Computed values

CrPt₅ (Pm), lattice parameters set to CrAu₅ values | PBEsol+DMFT | maximum PM-phase persistent d-shell moment 3.958 μ_B | largest instantaneous d-electron local moment 4.108 μ_B
MoH₃F₃ (R3m), external pressure of 12 GPa | PBEsol+DMFT | maximum PM-phase persistent d-shell moment 0.016 μ_B | largest instantaneous d-electron local moment 1.323 μ_B
NdNiAl₂ (Cmcm), -2% [001] uniaxial strain | PBEsol+DMFT | maximum PM-phase persistent d-shell moment 0.022 μ_B | largest instantaneous d-electron local moment 0.978 μ_B | quasiparticle mass renormalization 1.041
Co3RhAl4 (Im-3m) | PBEsol+DMFT | maximum PM-phase persistent d-shell moment 0.169 μ_B | largest instantaneous d-electron local moment 1.335 μ_B | quasiparticle mass renormalization 1.380
SnVS2Se2 (P-3m1) | PBEsol+DMFT | maximum PM-phase persistent d-shell moment 0.934 μ_B | largest instantaneous d-electron local moment 1.988 μ_B | quasiparticle mass renormalization 1.906
LiY₂RuO₆ (C2/m), external pressure of 10 GPa | PBEsol+DMFT | maximum PM-phase persistent d-shell moment 2.271 μ_B | largest instantaneous d-electron local moment 2.598 μ_B
Ir4Mn (C2/m), at 8 GPa | PBEsol+DMFT | maximum PM-phase persistent d-shell moment 1.960 μ_B | largest instantaneous d-electron local moment 2.721 μ_B | quasiparticle mass renormalization 2.450
VAu₇ (I4/mmm) | PBEsol+DMFT | maximum PM-phase persistent d-shell moment 3.005 μ_B | largest instantaneous d-electron local moment 3.249 μ_B
MoZr3Se6Te2 (P3m1), at 4.5 GPa | PBEsol+DMFT | maximum PM-phase persistent d-shell moment 0.296 μ_B | largest instantaneous d-electron local moment 1.907 μ_B | quasiparticle mass renormalization 1.107
Ir₃Fe₃Pd (Cmcm), lattice parameters set to Ir₃Fe₃Ni values | PBEsol+DMFT | maximum PM-phase persistent d-shell moment 2.180 μ_B | largest instantaneous d-electron local moment 2.548 μ_B
NiSbSe₄ (C2/m) | PBEsol+DMFT | maximum PM-phase persistent d-shell moment 0.211 μ_B | largest instantaneous d-electron local moment 1.106 μ_B | quasiparticle mass renormalization 1.178
Ta₄Co₃Ir₃Al₆ (C2) | PBEsol+DMFT | maximum PM-phase persistent d-shell moment 0.553 μ_B | largest instantaneous d-electron local moment 1.538 μ_B | quasiparticle mass renormalization 1.382